According to DFT-PBEsol, Mg3Co2Ru [P-3m1] has a formation energy from the elements of 0.23 eV/atom.